Calculated properties

Task: estimate the DFT-LDA result for CdAl4Sb4Te in No. 160.
Answer: volume 29 Å³ per atom

Task: estimate the OFR2 result for Ga2AlPBi2 in No. 119.
Answer: density of states within about 0.2 eV of the Fermi level 0.030 states/eV per atom

Task: estimate the HSE06 hybrid DFT result for Ca6PtAg in No. 38 (remark: without LO-TO splitting).
Answer: top optical phonon 187 cm⁻¹

Q: What does DSH give for Al3Y2GaN6 in No. 187?
A: The calculated smallest direct gap is 2.907 eV.

Q: What does DFT (PBEsol) give for CsSnH2Br in Cm?
A: The density is 3.945 g/cm³, the mean distance to the nearest neighbour is 2.290 Å, the lattice constant a is 7.094 Å, the lattice constant b is 7.082 Å, the lattice constant c is 5.810 Å and the β of the conventional cell is 105.8 °.

Task: estimate the rVV10 result for InGaTe3 in No. 36.
Answer: volume 33 Å³ per atom

Task: estimate the PET-OMAD-S (machine-learned potential) result for Cd5HgZn2Se8 in No. 156.
Answer: volume 27 Å³ per atom

Q: What does DFT (PBEsol) give for CaPdSb2O6 in R3 (on the lattice of CaPdBi2O6) (remark: without LO-TO splitting)?
A: The top optical phonon is 673 cm⁻¹.

Q: What does SCAN give for PtCuGa2 in No. 119?
A: The density of states within about 0.2 eV of the Fermi level is 0.197 states/eV per atom and the mean Fermi velocity is 9.175 10⁵ m/s.

Q: What does WC give for Mg2Cd3SSe4 in No. 44?
A: The mean electron mass is 0.12 electron masses.

Task: estimate the r²SCAN+D3(BJ)-ATM result for Cs2CdCl2Br2 in No. 139.
Answer: static permittivity 7

Task: estimate the r²SCAN+SOC result for RuRh in No. 59.
Answer: volume 14 Å³ per atom

Q: What does HISS give for NaInSnF6 in No. 149?
A: The volume is 19 Å³ per atom.

Q: What does r²SCAN+D3(BJ)-ATM give for FrCs3Br4 in Cmmm (-2.25% biaxial strain in the (010) plane)?
A: The volume is 47 Å³ per atom.

Q: What does HSE06+D3(BJ) give for NbOCl2Br in No. 12 (at 4 GPa)?
A: The volume is 20 Å³ per atom.

Task: estimate the HSE06 hybrid DFT result for Tl2HSI in No. 99.
Answer: calculated band gap 2.1 eV

Task: estimate the HSE06 hybrid DFT result for B3GaN4 in P3m1 (remark: doubtful: it includes the strain energy of another functional's geometry).
Answer: energy of formation -0.8 eV per atom

Task: estimate the r²SCAN+rVV10 result for Fr2Mn2BrCl5 in No. 38 (remark: not the ground state).
Answer: mean electron mass 1.56 electron masses

Q: What does HSEsol give for Zr4CO in P2/m (remark: without LO-TO splitting)?
A: The top optical phonon is 613 cm⁻¹.

Task: estimate the SevenNet-0 (machine-learned potential) result for HfCuRhIn in No. 216.
Answer: lowest optical phonon at the zone centre (negative if imaginary) 74.85 cm⁻¹

Task: estimate the r2SCAN meta-GGA result for NiCu2Zn in No. 123.
Answer: energy of formation -0.1 eV per atom

Task: estimate the DFT (PBEsol) result for AcCuOTe in No. 129 (+1% biaxial strain in the (001) plane) (remark: doubtful).
Answer: mean electronic relative permittivity 8.706 and long-wavelength refractive index (mean over directions) 2.950

Q: What does DFT (PBEsol) give for Mg4SnSSe4 in No. 160 (remark: without LO-TO splitting)?
A: The top optical phonon is 321 cm⁻¹.

Task: estimate the LAK result for TaW2CN2 in Amm2 (remark: doubtful: it includes the strain energy of another functional's geometry).
Answer: energy of formation -0.4 eV per atom

Task: estimate the SevenNet-l3i5 (machine-learned potential) result for SrAuZnSi2 in No. 119 (remark: without LO-TO splitting).
Answer: top optical phonon 335 cm⁻¹

Task: estimate the rVV10 result for Sn4SiGe3Se12 in No. 1.
Answer: hole mass (harmonic mean over directions) 0.946 m_e, shear modulus (Hill average) 14.07 GPa, Young's modulus (Hill average) 35.48 GPa, highest zone-centre vibration of the computed cell 402.9 cm⁻¹, energy of mixing from SnGeSe3 and SnSiSe3 in the P21/c structure 0.290 meV/atom and Poisson's ratio (Hill average) 0.261

Task: estimate the DFT (PBEsol) result for Ba3OS2 in No. 164 (+2.4% uniaxial strain along [1-100]).
Answer: volume 28 Å³ per atom

Q: What does DFT-LDA give for Ni2AuZn in No. 65?
A: The energy of formation is -0.1 eV per atom.

Task: estimate the GW (G0W0@HSE06) result for KLiSe in P-6m2.
Answer: calculated band gap 4.2 eV

Task: estimate the r²SCAN+rVV10 result for WAuSe4 in No. 10.
Answer: calculated band gap 0.0 eV

Task: estimate the GW (G0W0@PBEsol) result for Li2SrGeSe2S2 in No. 42.
Answer: calculated smallest direct gap 3.124 eV

Task: estimate the HSEsol+SOC result for W2NbC2Si in No. 38.
Answer: density of states within about 0.2 eV of the Fermi level 0.315 states/eV per atom